{"compound": "ZnPb₃SSe₃", "space_group": "No. 38", "method": "GLLB-SC", "computed min. direct gap [eV]": 1.250}
{"compound": "Pb₂GeI₆", "space_group": "No. 166", "method": "DD-RSH-CAM", "computed min. direct gap [eV]": 2.723}
{"compound": "MgHg4Zn3Te8", "space_group": "P3m1", "method": "r2SCAN", "computed min. direct gap [eV]": 0.420}
{"compound": "PbGaAlBr₆", "space_group": "No. 146", "method": "HSE06+D3(BJ)", "computed min. direct gap [eV]": 3.623}
{"compound": "PtZr3S6Se2", "space_group": "R-3m", "system": "+1.6% uniaxial strain along [0001]", "method": "r²SCAN50", "computed min. direct gap [eV]": 3.546}
{"compound": "C2N2O6Se2", "space_group": "C2/c", "method": "rVV10", "computed min. direct gap [eV]": 2.317}
{"compound": "ordered Cs₀.₅Na₀.₅Br", "space_group": "No. 129", "system": "-1.5% biaxial strain parallel to (001)", "method": "N12-SX", "computed min. direct gap [eV]": 5.163}
{"compound": "ordered Ga₀.₅Al₀.₅As", "space_group": "No. 156", "method": "r2SCAN", "computed min. direct gap [eV]": 1.195}
{"compound": "Cd2Sn3O8", "space_group": "C2/m", "method": "RS-DDH", "computed min. direct gap [eV]": 3.376}
{"compound": "H₈NC₃Cl", "space_group": "No. 14", "system": "under uniaxial strain of -1.2% in the [010] direction", "method": "DD-RSH-CAM", "computed min. direct gap [eV]": 9.509}
{"compound": "GaSb3S2Se2Te2", "space_group": "Cm", "method": "HSE06+D3(BJ)", "computed min. direct gap [eV]": 0.819}
{"compound": "Al₄ZnAs₄S", "space_group": "No. 160", "method": "r2SCAN", "computed min. direct gap [eV]": 1.910}
{"compound": "Mg₄HgS₂Te₃", "space_group": "No. 160", "method": "r2SCAN", "computed min. direct gap [eV]": 0.865}
{"compound": "YCaNaF₆", "space_group": "No. 143", "method": "PBEsol", "computed min. direct gap [eV]": 7.628}
{"compound": "WLiRbO₄", "space_group": "No. 173", "system": "lattice fixed to that of RbLiCrO₄", "method": "B1WC", "computed min. direct gap [eV]": 6.489}
{"compound": "Ba2SrTa2O8", "space_group": "R-3m", "method": "LDA+U", "computed min. direct gap [eV]": 4.229}